{"formula": "TaNb₂Mo", "sg": "Immm", "case": "lattice parameters set to HfNb₂Mo values", "xc": "r²SCAN", "mean distance to the nearest neighbour [Å]": 2.803, "mean distance from the Ta site to its 14 nearest neighbours [Å]": 3.066}